DFT results

Formula, Space group, Case, Theory, E_vac − EF [eV]
PdBaGe2(11-20) surface, R-3m, thickness t = 12.8 Å, vdW-DF3-opt1, 3.5
HfTaNb2S8, -, sheet, r²SCAN+SOC, 5.6
TiPdAu, I4mm, "(100) surface, 8.3 Å film", LDA, 4.2
Pt4Ta(101) surface, I4/m, thickness t = 13.3 Å, HISS, 5.0
TiSc4Sb5(100) surface, I4/mmm, thickness t = 8.1 Å, r2SCAN, 4.1
Au2Y(001) surface, I4/mmm, thickness t = 17.9 Å, r²SCAN+SOC, 4.7
Ni2B(001) surface, Pnma, thickness t = 12.5 Å, HSE06, 4.9
BaPd2GaSb, P4/nmm, "(100) surface, 6.9 Å film", HSE06, 3.4
Zr4GeC2As, P-6m2, "(11-20) surface, 8.4 Å film", PBEsol, 3.6
Rh5Hf4Sc(101) surface, P4/mmm, thickness t = 6.3 Å, r2SCAN, 4.0
Fe5Pt2PdNi2, P4/mmm, "(110) surface, 7.4 Å film", PBEsol, 4.9
CrAgSrTe3(010) surface, P21/m, thickness t = 8.4 Å, optB88-vdW, 4.4